Calculated properties

Ca on Al's site in alpha-Al2O3 (space group R-3c) (charge +2, spin 3/2, about C3 symmetry, nucleus: Al with 6 O at 1.80 to 2.04 Å, 2.0 Å from the atom with the most spin, mean of 3 alike) was studied in r2SCAN on HSE06 geometries (remark: the ground state is unsure), where its ²⁷Al nuclear quadrupole coupling constant (NQCC) equals 5.12 MHz and its N↑ − N↓ in the atom's Voronoi cell equals -0.006 electrons.

polar o-Hf₀.₅Zr₀.₅O₂ with 12.5% of the cations replaced by Ce ((111) film at -2% biaxial strain, one quasi-random Hf14Zr14Ce4O64 cell, lowest unconstrained path found for polarization reversal in 32 formula units) was studied in r2SCAN (remark: not checked against measurements), where its switching barrier E_b equals 16.4 meV per formula unit.

WC (space group #187) (WC-type structure, in tension along [0001], other stresses relaxed) was studied in r2SCAN (remark: not checked against measurements; in r2SCAN an instability sets in before the peak), where its engineering strain at the peak of the tensile stress–strain curve equals 27.5 %.

Within harmonic transition-state theory on optB88-vdW//rev-vdW-DF2, CO dissociation to C* + O* on Ni/Si-terminated NiSi(111) at 8.6 CO nm⁻² precoverage (1.16 nm² cell) (remark: the same calculation in rev-vdW-DF2 missed its lab check on clean surfaces' barriers; the layer rearranges into a higher form than its reference, and a lower one may exist; the barrier may be far too high, as the path may not begin at the reactant's lowest pose; the surface itself rearranges) is found to have a log10(k_f/s⁻¹) at 200 °C of -1.8, a log10(k_f/s⁻¹) at 300 °C of 0.7 and a log10(k_f/s⁻¹) at 400 °C of 2.5.

The band of the C-O stretch of CO bonded to Mo (the higher in wavenumber of 2 such; one mode per cell) at the reacting site after the step Mo(CO)6 → Mo(CO)5* + CO* on uncovered (111) face of aluminum (1.1 nm² cell) was studied in PBEsol (remark: not checked against measurements; the product may have lower forms), where its IR band intensity per simulation cell (electric field along the surface normal) equals 790 km/mol.

An In atom (bonded to 6 O; to 5 O without the defect; 2.51 Å from the defect) at interstitial H (charge -1; as a hydroxyl; nearest metals Ga at 2.3 Å, Ga at 2.4 Å, In at 2.5 Å, Ga at 2.6 Å and In at 2.9 Å) in amorphous oxide with a metal composition of In:Ga:Zn = 1:2:1 was studied in r2SCAN (remark: such values missed their lab check, which had only other elements; a learned potential made the glass; metals trap two of the electrons, and in HSE06 such forms are almost never as stable as charge +1; includes a lasting rearrangement of the glass), where its quadrupole coupling constant C_Q of ¹¹⁵In equals 231 MHz and its η (EFG) equals 0.46.

the reaction 3 Al(CH3CH(CH2)CH3)3(g) + 1/3 [CuCl]3(g) → CuAl2(s) + Al(CH3CH(CH2)CH3)2Cl(g) + 7 CH3C(CH2)CH3(g) + 7/2 H2(g) was studied in CCSD(T) with measured sublimation enthalpies and rev-vdW-DF2's formation energy of the solid, where its heat of reaction at 298 K (ΔH) equals 2.80 eV.

Within HSE06, P replacing one Si atom near the interface of the Si₃N₄/Si(001) stack after H addition (9.3 Å into the Si from interface 1) (remark: one site in one model; the passivant doesn't stay bonded at the defect; its depth differs with its charge; not checked against measurements) is found to have an energy gained on trapping H from an interstitial site 8.5 Å deep in the Si with E_F at Si midgap of 0.09 eV and a binding energy relative to interstitial H at a depth of 8.5 Å in the Si (positive if bound) with the Fermi level at the Si conduction band minimum of 0.68 eV.

Within HSE06, monoclinic P21/c Hf₀.₅Zr₀.₅O₂ co-doped with Y (6.25%) and W (3.12%) on the cation sublattice (stress-free, one quasi-random Zr15Hf14Y2WO64 cell) is found to have a mean static dielectric constant at fixed strain of 18.8, an ε_min^S (static, smallest principal value) of 15.5, an ε_2^S (static, ε_1^S ≤ ε_2^S ≤ ε_3^S, principal values) of 19.4 and a greatest principal value of the static relative permittivity tensor at zero strain change of 21.5.

Within r2SCAN+rVV10, polar orthorhombic (Pca21) ZrO2 with Ca on 6.25% of the cation sites and compensating vacancies on 3.12% of the O sites (clamped to the polar phase's (001) plane at -2% biaxial strain, in its own lowest orientation, one quasi-random Zr30Ca2O62 cell) is found to have a unit-cell volume per cation site of 33.74 Å^3 and a σ_∥ (mean in-plane stress, tensile positive) of -4.5 GPa.

Within DD-r2SCAN, Sb on Si's site next to a vacancy of Si in diamond cubic Si (space group Fd-3m) (in its lowest form at each charge) (remark: the spin is unsure) is found to have a trace of the relaxation volume tensor for q = -1, E_F at the VBM of -11.2 Å^3, a relaxation volume in charge state -1 with the Fermi level at the conduction band minimum of -8.5 Å^3, a linear strain dependence of the formation energy under in-plane biaxial tension on (001), defect charge -1, Fermi level pinned at the valence band edge of 88 meV/%, a dE_f/dε for uniaxial stress ∥ [110] (ε > 0 in tension, q = -1, E_F = E_VBM, min. over orientations) of -41 meV/% and a max ∂E_form/∂ε for [110] uniaxial stress, tension positive, maximum taken over orientations, charge state q = -1, ε_F = VBM of 123 meV/%.

A C atom (in C3H8N; bonded to 3 H and N) of reacted Ti(NEtMe)4 (split into C9H24N3Ti (on Si and Ti) and C3H8N (on Ti)) on bare, unpassivated (001) surface of the C54 polymorph of TiSi₂ (coverage 0.64 per nm²) was studied in PBEsol ΔSCF on r2SCAN+rVV10 geometries (remark: its lab check passed, but had no case like this; the thin slab distorts; the surface is metastable, as it has a lower form; other products may be lower), where its binding energy of the C 1s photoemission line (zero at the Fermi level, calibrated using one measured line) equals 285.23 eV.

Within HISS + transition-state theory with r2SCAN prefactors, interstitial hydrogen in amorphous indium gallium zinc oxide (In:Ga:Zn = 1:3:2) (168-atom sample no. 3) (remark: a learned potential made the glass; the activation energy is too high, to judge by measurements) is found to have a log10 of the Arrhenius prefactor of the diffusivity in cm²/s for charge +1 between 100 and 400 °C of -2.0.

Within DD-r2SCAN, a titanium dopant on a zinc site (Ti_Zn) in cubic ZnSe (in its lowest form at each charge) (remark: not checked against measurements) is found to have a defect relaxation volume for q = 0 of 9.2 Å^3, a strain derivative of the formation energy in charge state 0 under tensile biaxial strain in the (001) plane of -32 meV/% and a ∂E_form/∂ε for [110] uniaxial loading with free lateral relaxation, tensile strain positive, charge 0 of -16 meV/%.

Within RPBE//rev-vdW-DF2, Al(CH₃CH(CH₂)CH₃)Cl₂ adsorbed on Al-terminated Ni₂Al₃(101̄1) (remark: the same calculation in rev-vdW-DF2 missed its lab check on binding energies) is found to have a G_ads (harmonic), 10 Pa, 200 °C of -0.07 eV, a G_ads (harmonic), 10 Pa, 300 °C of 0.21 eV and a G_ads (harmonic), 10 Pa, 400 °C of 0.49 eV.

A rhodium dopant on an indium site (Rh_In) in InAl₃P₄ (space group #215) (an ordered alloy) was studied in HSE06, where its nearest-neighbor Rh-P distance (charge state +2) equals 2.28 angstrom, its distance of the Rh atom from the lattice site, charge +2 equals 0.02 angstrom, its nearest-neighbor Rh-P distance (charge state +1) equals 2.30 angstrom, its distance of the Rh atom from the lattice site, charge +1 equals 0.08 angstrom, its nearest-neighbor Rh-P distance (charge state 0) equals 2.33 angstrom and its distance of the Rh atom from the lattice site, charge 0 equals 0.01 angstrom.

Within r2SCAN+rVV10, one H2 molecule in a-MgAl₂O₄ (at one cell's bottleneck, in a ring of 2 Al, 2 Mg and 4 O atoms, centred 1.86 Å from the nearest atom of the undisturbed glass, closest contact H to O 1.84 Å) (remark: a learned potential made the glass) is found to have a diffusion jump length λ of 3.9 angstrom, a maximum net displacement of a glass atom in the jump over the barrier of 0.2 angstrom, a diffusion barrier of that individual hop from its less stable site, with coarser settings of 0.81 eV and an energy barrier for that single jump from its lower-energy side at coarser settings of 1.59 eV.

Within r2SCAN on HSE06 geometries, Fe on Zr's site in monoclinic ZrO2 (space group P21/c) (charge -2, spin 2, about C1 symmetry, nucleus: O with 2 Zr at 1.96 to 2.07 Å and 1 Fe at 2.09 Å, 2.09 Å from the atom with the most spin) is found to have an electric quadrupole interaction constant eQV_zz/h of O-17 of 0.37 MHz and a N↑ − N↓ in the atom's Voronoi cell of 0.045 electrons.

One impact of a neutral 25 eV F atom on bare (100)-oriented TiN surface (incident along the normal, on a line that passes 1.08 Å from N at the top and 1.12 Å from Ti 0.2 Å below the top, slab at 0 K, depths below the host's highest atom, negative above it) was studied in r2SCAN molecular dynamics (remark: one trajectory, not a mean), where its potential energy change ΔV at 29.6 fs along the trajectory equals 9.55 eV, its potential energy change ΔV at 47.2 fs along the trajectory equals 15.08 eV, its potential energy change ΔV at 118.1 fs along the trajectory equals 10.12 eV, its potential energy change ΔV at 197.5 fs along the trajectory equals 9.86 eV, its potential energy change ΔV at 291.1 fs along the trajectory equals 5.02 eV and its potential energy change ΔV at 399.5 fs along the trajectory equals 5.38 eV.

Si₃Ge (P-4m2) with a substitutional Bi concentration of 3.8×10²⁰/cm³ (3.12% of Ge lattice sites) (ordered alloy, periodic array of neutral dopants, at the undoped r2SCAN lattice, no spin-orbit coupling) was studied in LAK on r2SCAN geometries (remark: not checked against measurements), where its number of free electrons per dopant atom equals 1.

interstitial O near the interface of amorphous Al2O3 on amorphous SiO2 (2.0 Å into the amorphous Al2O3 from interface 1, bonded to 3 Al at charge +2, bonded to 4 Al at charge -2, Fermi level at the VBM of amorphous Al2O3, against O2 molecules) was studied in HISS (remark: one site in one model; includes a wider rearrangement of the stack; the defect moves or rebonds away from this site; not converged with the cell's size; not checked against measurements), where its E_f (q = +2) equals -1.12 eV, its E_f (q = +1) equals -1.03 eV and its E_f (q = 0) equals 0.76 eV.

A defect pair of a lanthanum dopant on a hafnium site and a silicon dopant on a hafnium site (La_Hf–Si_Hf) in ferroelectric orthorhombic HfO₂ (charge 0, spin 1/2, about C1 symmetry, nucleus: Si with 4 O at 1.66 to 1.70 Å, part of the defect, 3.01 Å from the atom with the most spin) was studied in HSE06 (remark: a lower, rearranged state exists; the electron may be partly the host's own; the isotropic part lacks core polarization), where its A_iso(²⁹Si) equals 12.1 MHz and its anisotropic ²⁹Si hyperfine constant b (A∥ = a + 2b) equals -0.41 MHz.

Within LAK on r2SCAN geometries, an O atom (bonded to 3 Ga and 1 Zn at 1.90 to 2.29 Å) in amorphous Ga-Zn-O with Ga:Zn = 5:1 (defect-free, quenched sample 7) (remark: such values missed their lab check; a learned potential made the glass) is found to have a ¹⁷O NMR quadrupolar coupling parameter C_Q of -3.52 MHz.

Within PBEsol on rescaled r2SCAN geometries, phosphorus trapped by the gold vacancy in AuAl₂ (space group #225) (P next to 8 Al, including the vacancy's formation, P taken from P2 gas, removed Au referred to the pure element) (remark: not checked against measurements) is found to have a dissolution energy neglecting zero-point vibrations of -0.07 eV and a solution energy including r2SCAN zero-point energy of -0.06 eV.

Within PBEsol on r2SCAN+rVV10 geometries, the Sr₅Sn₄O₁₃ member of the Ruddlesden-Popper homologous series (stress-free, space group Cmc21, the ideal Ruddlesden-Popper cell's axes a ≤ b) (remark: not checked against measurements) is found to have a site-averaged aa component of the O Born effective charge tensor of -2.27 e, an average Born dynamical charge of O along b of -2.27 e and an avg. O Born effective charge (BEC, cc component) of -2.24 e.

Sc on Hf's site next to interstitial H in HfZrO4 (space group Pc) (polar orthorhombic phase, Hf and Zr in alternate (001) planes, charge +1, spin 1/2, about C1 symmetry, nucleus: Hf with 7 O at 2.02 to 2.26 Å, 2.26 Å from the atom with the most spin) was studied in DD-PBE0 on HSE06 geometries (remark: the isotropic part lacks core polarization), where its A_iso(¹⁷⁷Hf) equals -14.5 MHz and its ¹⁷⁷Hf anisotropic hyperfine parameter b (A∥ = a + 2b) equals -0.55 MHz.

Within ωB97M-V/SMD//B3LYP-D4, Si–Si hydrolysis of SiHF₂-SiH₃ (silicon cluster model, aqueous, NH₃-assisted) (3 further explicit waters, etchant at 1 mol/L, associative path) (remark: this method missed its lab check; the change with temperature is unreliable) is found to have a Gibbs energy of activation at 80 °C taken as the largest increase from the reactants or any preceding minimum of 53.9 kJ/mol and a log10 of the pseudo-first-order Eyring rate constant per bond in s⁻¹ at 80 °C and 1 mol/L etchant of 4.9.

Indium diffusion by exchange with a vacancy in V₂N (space group #162) (on V's site, paired with a vacancy of V) was studied in RPBE on r2SCAN geometries (remark: not checked against measurements; activation energies built on it missed their lab check), where its activation energy for migration in the [001] direction equals 3.01 eV, its upper-bound activation energy for migration in three dimensions equals 3.02 eV and its peak energy of the highest impurity–vacancy exchange step, measured from the most strongly bound impurity–vacancy pair equals 2.97 eV.

interstitial H near the SiO₂/GaN(11̄00) interface (0.1 Å into the amorphous SiO2 from interface 1, bonded to 1 N at charge +1, bonded to 1 N at charge -1) was studied in HSE06 (remark: one site in one model; the H stays a proton, with its electrons on the stack's own atoms; this method missed its lab check), where its a_iso (69Ga, atom with the most spin, q = 0) equals 2020.4 MHz.

A defect pair of the oxygen interstitial and an aluminum monovacancy (Oᵢ–V_Al) in Pt₂Al₃ (space group #164) (vacancy on the 2d Al site) was studied in RPBE (remark: not checked against measurements; a lower pair with a displaced host atom isn't counted; only metastable, as the same atoms are lower as a pair), where its formation energy relative to the most stable O site in the extreme Pt-rich limit, where a native defect has zero formation energy equals 0.69 eV, its formation energy relative to the most stable O site in the extreme Al-rich limit, where a native defect has zero formation energy equals 4.06 eV and its formation energy relative to the most stable O site, at the midpoint of the chemical potential range equals 2.10 eV.

the vapor-phase ligand metathesis of SiH₃N(CH₃)₂ with SiF₄ giving SiH₂FN(CH₃)₂ and SiHF₃ was studied in transition-state theory with Eckart tunneling on PBE0-D3(BJ)//ωB97X-D3(BJ) (remark: not checked against measurements), where its log10 of the high-pressure-limit rate constant (cm³ molecule⁻¹ s⁻¹) at 100 °C equals -32.4, its log10 of the high-pressure-limit rate constant (cm³ molecule⁻¹ s⁻¹) at 200 °C equals -28.6, its log10 of the high-pressure-limit rate constant (cm³ molecule⁻¹ s⁻¹) at 300 °C equals -26.2 and its log10 of the high-pressure-limit rate constant (cm³ molecule⁻¹ s⁻¹) at 400 °C equals -24.4.

Within r2SCAN (VASP), interstitial chromium at a coherent (111) twin boundary in Ge (space group #227) (charge +1) is found to have a Cr magnetic moment at the lowest-energy site in the fault of 3.98 μ_B and a magnetic moment of the chromium atom at a site remote from the fault plane of 3.86 μ_B.